DFT results

[r2SCAN meta-GGA] BiGaO3 in R3c: incompressibility = 117 GPa